Calculations on loss of one F atom from adsorbed CF2C(O)CC(CF3)O to the surface, forming CF3C(O)CC(CF)O* and F*, on Al-terminated CuAl2(001) (θ phase) with r2SCAN+rVV10//rev-vdW-DF2 (remark: not checked against measurements; the surface itself rearranges) yield a reaction energy (each species adsorbed separately) of -1.84 eV.
Calculations on the reaction [C11H19O2]* + HfCl4 → Cl* + [C11H19O2]HfCl3 at a full inhibitor layer of 2,2,6,6-tetramethyl-3,5-heptanedione (enol) (bound by Hthd + OH* → C11H19O2* + H2O; 1.4 per nm²) on a-SiO2 with a surface OH coverage of 4.1 per nm² (1.45 nm² surface unit cell) with ωB97M-V//r2SCAN+rVV10 (remark: not checked against measurements; one patch of a glass that a learned potential made; the reference layer relaxed to a lower form; the slab has a lower form) yield a reaction energy (from the separated reactants to the adsorbed products) of -0.41 eV and a reaction energy (from the separated reactants to the separated products) of 0.03 eV.
Calculations on the reaction Ru(dmpd)2 → C14H21Ru* + H* (by C-H scission; Ru(dmpd)2 = bis(2,4-dimethylpentadienyl)ruthenium) at a full inhibitor layer of (dimethylamino)trimethylsilane (bound by SiMe3(NMe2) → SiC5H14N* + ½ H2; 1.9 per nm²) on bare (0001) face of ruthenium (1.57 nm² surface unit cell) with optB88-vdW//r2SCAN+rVV10 (remark: not checked against measurements; the inhibitors move aside, over an unknown barrier) yield a reaction energy (from the separated reactants to the adsorbed products) of 0.02 eV.
Calculations on the reaction H* + H* → H2(g) (recombinative desorption) at the two atoms of one dimer (Si-H and Si-H) on otherwise clean Si0.75Ge0.25(001)-2×1, strained to the lattice of Si (−1.0%) (2.36 nm² cell) with HSE06-D3(BJ)//r2SCAN+rVV10 (remark: not checked against measurements; one random arrangement of the alloy) yield a reaction energy (to the separated products) of 1.97 eV, a reaction energy (to the adsorbed products, before desorption) of 1.87 eV and a desorption energy of the gaseous product of 0.09 eV.
Calculations on the reaction Ti(CH3CH(CH3)O)4* → Ti(CH3CH(CH3)O)3(CH3C(CH3)O)* + H* on Al-terminated Al3Ti(110) with optB88-vdW//rev-vdW-DF2 (remark: this method puts whole depositions too far uphill) yield a reaction energy (each species adsorbed separately) of 0.54 eV.
With optB88-vdW//rev-vdW-DF2, we obtain for the reaction BH2OC(CH3)(CHC(CH3)(O))* → acac* + BH2* on Mo(111) (acac: acetylacetonate) (remark: not checked against measurements) a reaction energy (each species adsorbed separately) of -0.79 eV.
Calculations on the reaction N-H* + Ru(PhEt)(Et-chd) → N-Ru(Et-chd)(PhEt·H)* (Ru(PhEt)(Et-chd) = (1-ethyl-1,4-cyclohexadiene)(ethylbenzene)ruthenium) at a full inhibitor layer of acetylacetone (enol) (bound by Hacac + NH2* → C5H7O2* + NH3; 3.4 per nm²), less one molecule per cell, on amorphous Si3N4 with 4.3×10¹⁴ cm⁻² NH2 and 4.3×10¹⁴ cm⁻² NH (1.16 nm² surface unit cell) with r2SCAN+rVV10 (remark: not checked against measurements; its edge-sharing tetrahedra may be unusually reactive; one patch of a glass that a learned potential made; the slab has a lower form) yield a reaction energy (from the separated reactants to the adsorbed products) of 1.92 eV.
Calculations on the reaction MoBr3* → MoBr2* + Br* on Si-terminated Mo3Si(110) with RPBE//rev-vdW-DF2 (remark: this method puts whole depositions too far uphill) yield a reaction energy (each species adsorbed separately) of -0.09 eV.
With optB88-vdW//r2SCAN+rVV10, we obtain for the reaction [C4H9S]* + Hf(OtBu)4 → OtBu* + [C4H9S]Hf(OtBu)3* (Hf(OtBu)4 = tetrakis(tert-butoxo)hafnium) at a full inhibitor layer of butanethiol (bound by BuSH → C4H9S* + ½ H2; 6.1 per nm²), less one molecule per cell, on bare Cu(111) (1.48 nm² cell) (remark: not checked against measurements; a product has no bond to the surface, and might desorb; a surface atom is drawn up, over an unknown barrier; the separated products may be too high) a reaction energy (from the separated reactants to the separated products) of 3.80 eV.
With optB88-vdW//rev-vdW-DF2, we obtain for *SiIN(C(CH3)(NCH3))(CH3) → *Me-amd + *SiI on CoSi2(111) (Si-term.) (Me-amd: N,N'-dimethylacetamidinate) (remark: not checked against measurements) a reaction energy (each species adsorbed separately) of 0.38 eV.
Calculations on the reaction Ru(acac)3* + H* → Ru(acac)2* + Hacac* on Ru/Si-terminated CsCl-type RuSi(110) (Hacac: acetylacetone (enol), acac: acetylacetonate) with rev-vdW-DF2 (remark: this method puts whole depositions too far uphill) yield a reaction energy (each species adsorbed separately) of -1.37 eV.
With optB88-vdW//rev-vdW-DF2, we obtain for the reaction Rh(CH2CHCCH2)(Cp)* → Rh(Cp)* + CH2CHCCH2* on Rh(111) (remark: this method puts whole depositions too far uphill) a reaction energy (each species adsorbed separately) of 0.06 eV.
With optB88-vdW//rev-vdW-DF2, we obtain for the reaction Al(C2H5)2* + RhF6* → Al(C2H5)2F* + RhF5* on Al/Rh-terminated RhAl(110) (remark: this method puts whole depositions too far uphill) a reaction energy (each species adsorbed separately) of -4.30 eV.
With RPBE//rev-vdW-DF2, we obtain for the elementary step cyclo[CH(SiI3)CHCHCHCH]* → cyclo[CH(SiI2)CHCHCHCH]* + I* over Si-terminated PtSi(011) (lattice parameters b < a < c) (remark: not checked against measurements) a reaction energy (each species adsorbed separately) of -0.71 eV.
With rev-vdW-DF2, we obtain for the reaction CHCCHCHC* → CCHCHC* + CH* on Al-terminated γ-TiAl(110) (remark: not checked against measurements) a reaction energy (each species adsorbed separately) of -0.45 eV.
With r2SCAN+rVV10, we obtain for the reaction O-H* + MoO2Cl2 → O-MoO2Cl* + HCl at a full inhibitor layer of (dimethylamino)trimethylsilane (bound by SiMe3(NMe2) + H* → SiC3H9* + C2H7N; 2.5 per nm²) on a-HfO2 with a surface OH coverage of 6.7 per nm² (1.19 nm² surface unit cell) (remark: not checked against measurements; one patch of a glass that a learned potential made) a reaction energy (from the separated reactants to the separated products) of -0.33 eV.